Calculated properties

r2SCAN+rVV10 run on Ga2AsP(112) (P-4m2) [zincblende (110)] on top of AlGaAs2(112) (P-4m2) [zincblende (110)], lattice match 3 finished: W_sep = 1.86 J m⁻², d_min across the interface = 2.38 angstrom, dipole-induced energy shift at the interface = 0.06 eV
r2SCAN+rVV10 run on TaN(10-10) (P-62m) on top of Ca2V2O7(001) (P-1) (remark: this method failed a lab check: work of separation) finished: W_sep = 2.62 J m⁻²
r2SCAN+rVV10 run on TaRuSb(110) (F-43m) on top of Rb2P3(111) (Fmmm) finished: W_sep = 1.25 J m⁻², minimum atom–atom distance between film and substrate = 2.25 angstrom, dipole-induced potential shift at the interface = 2.69 eV
r2SCAN+rVV10 run on WSi2(001) covered by Ag(111) finished: W_sep = 2.18 J m⁻², W_adh (upper limit 2 × metal surface energy) = 2.18 J m⁻², wetting angle = 41 degrees, interfacial spacing d = 2.18 angstrom
r2SCAN+rVV10 run on HfS2(0001) (P-3m1) on top of BeO(11-20) (P63mc) finished: W_sep = 0.31 J m⁻², minimum atom–atom distance between film and substrate = 2.91 angstrom, dipole-induced potential shift at the interface = -0.18 eV
r2SCAN+rVV10 run on Ca(111) (Fm-3m) on top of CaAgP(0001) (P-62m) (remark: this method failed a lab check: work of separation) finished: W_sep = 1.13 J m⁻²
r2SCAN+rVV10 run on Zr3GeO8(001) (I-42m) on top of CaO(100) (Fm-3m) finished: W_sep = 0.96 J m⁻², minimum atom–atom distance between film and substrate = 2.38 angstrom, dipole-induced potential shift at the interface = 0.79 eV
r2SCAN+rVV10 run on BaGeF6(11-20) (R-3m) on top of AlGaAs2(100) (P-4m2) [zincblende (110)] finished: W_sep = 0.22 J m⁻², minimum atom–atom distance between film and substrate = 1.91 angstrom, dipole-induced potential shift at the interface = -0.85 eV
r2SCAN+rVV10 run on 4H SiC(11-20) on top of GeAsSe(001) (Pnna) finished: W_sep = 1.01 J m⁻², minimum atom–atom distance between film and substrate = 2.06 angstrom, dipole-induced potential shift at the interface = 0.63 eV
r2SCAN+rVV10 run on Ni(111) on MgTiO3(0001) (ilmenite structure) (remark: this method failed a lab check: a work of adhesion's change between two substrates) finished: W_sep = 0.91 J m⁻², W_adh (upper limit 2 × metal surface energy) = 0.91 J m⁻², wetting angle = 129 degrees
r2SCAN+rVV10 run on TaN-terminated Ta2N(10−11) covered by Cu(001) finished: W_sep = 2.63 J m⁻², W_adh (upper limit 2 × metal surface energy) = 2.63 J m⁻², wetting angle = 73 degrees, interfacial spacing d = 1.87 angstrom
r2SCAN+rVV10 run on Immm Sr2PdO3(001) on Cmcm BaCu4S3(010) finished: W_sep = 0.79 J m⁻², minimum atom–atom distance between film and substrate = 2.49 angstrom, dipole-induced potential shift at the interface = -0.28 eV